Simulation summary

harmonic transition-state theory on r2SCAN+rVV10//rev-vdW-DF2 run on the reaction Ir(CH2CHCHCH2)(Cp)* → Ir(CH2CHCCH2)(Cp)* + H* on Ir(211) precovered with 7.7 NH per nm², 1.82 nm² cell (remark: the same calculation in rev-vdW-DF2 missed its lab check on clean surfaces' barriers; the barrier may be too high, as the path starts above the reactants' lowest state; may be too fast, as any rise to the separated fragments isn't counted) finished: lg(k_fwd/s⁻¹) at 200 °C = 3.2, lg(k_fwd/s⁻¹) at 300 °C = 4.9, lg(k_fwd/s⁻¹) at 400 °C = 6.1
harmonic transition-state theory on optB88-vdW//rev-vdW-DF2 run on the reaction cyclo[C(CH2CH3)CH(O)CHCHCH]* → cyclo[C(CHCH3)CH(O)CHCHCH]* + H* on Rh(100) (remark: the same calculation in rev-vdW-DF2 missed its lab check on barriers) finished: lg(k_fwd/s⁻¹) at 200 °C = 8.6, lg(k_fwd/s⁻¹) at 300 °C = 9.3, lg(k_fwd/s⁻¹) at 400 °C = 9.9, log10 of the reverse rate constant in s⁻¹ at 300 °C, per site at unit coverages = 7.1
harmonic transition-state theory on rev-vdW-DF2 run on Ru(CH₂CHCHCH₂)(CO)₃* → Ru(CH₂CHCHCH₂)(CO)₂* + CO* on Ru(0001) precovered with 10.1 H atoms/nm², 1.59 nm² cell (remark: this method missed its lab check on clean surfaces' barriers; a ligand is bound by another atom than usual; the search may have missed a lower arrangement of the layer; may be too fast, as any rise to the separated fragments isn't counted) finished: lg(k_fwd/s⁻¹) at 200 °C = 8.9, lg(k_fwd/s⁻¹) at 300 °C = 9.7, lg(k_fwd/s⁻¹) at 400 °C = 10.2
harmonic transition-state theory on rev-vdW-DF2 run on *H₂O → *OH + *H on CO*-precovered Mo(321), 9.0 CO* nm⁻², 1.11 nm² cell (remark: this method missed its lab check on clean surfaces' barriers; the layer rearranges into a higher form than its reference, and a lower one may exist; the layer has a lower arrangement that the search missed; the search may have missed a lower arrangement of the layer) finished: lg(k_fwd/s⁻¹) at 200 °C = 4.0, lg(k_fwd/s⁻¹) at 300 °C = 5.6, lg(k_fwd/s⁻¹) at 400 °C = 6.8
harmonic transition-state theory on rev-vdW-DF2 run on reaction Al(Cp)* → Al* + (Cp)* on Al/Ru-terminated RuAl(110) (remark: this method missed its lab check on barriers; an adsorbate's ring lies on the surface, and has nearly left its metal) finished: lg(k_fwd/s⁻¹) at 200 °C = 10.8, lg(k_fwd/s⁻¹) at 300 °C = 11.3, lg(k_fwd/s⁻¹) at 400 °C = 11.7